{"compound": "platinum molybdenum selenide PtMo₇Se₁₆", "space_group": "P1, No. 1", "method": "r2SCAN+rVV10", "shear modulus [GPa]": 27, "Young's modulus [GPa]": 68}
{"compound": "manganese tantalum oxide Mn₄Ta₂O₉", "space_group": "P-3c1, No. 165", "method": "r2SCAN+U", "energy of the cheapest swap of two unlike atoms [eV]": 1.48}
{"compound": "intermetallic Li₃Cu₂Zn₄", "space_group": "P-3m1, No. 164", "method": "r2SCAN+rVV10", "magnetic moment [μB/atom]": 0.00}
{"compound": "tungsten iodide W₃I₇", "space_group": "P2₁/c, No. 14", "system": "(100) slab", "method": "DFT-r2SCAN", "surface energy [J/m2]": 0.04}